Simulation summary

r2SCAN meta-GGA gives Si-site Au (AuSi) in orthorhombic MgSiN₂ (25% Au doping) (remark: doubtful: the cells may differ in a second way, such as a distortion that only some of them made, so their differences needn't come from the stated change) a mean dopant-site bond length (CN = 4) of 2.126 Å. r2SCAN+D3(BJ) gives Te-site I (ITe) (site 1 of 4) in AuGaTe₂ in No. 1 (site fraction 1/12) a mean dopant-site bond length (CN = 4) of 3.126 Å and a change in cell volume per atom of -1.402 %. r2SCAN meta-GGA gives Zn-site Au (AuZn) (site 3 of 5) in Ba₂AgZn₇ in No. 115 (site fraction 1/28) a mean dopant-site bond length (CN = 4) of 2.655 Å and a change in cell volume per atom of 0.044 %. r2SCAN meta-GGA predicts that Cl substituting for S in CaAg2SnS4 in I-42m (1 in 16) has a mean dopant-site bond length (CN = 4) of 2.892 Å and a change in cell volume per atom of -5.734 %.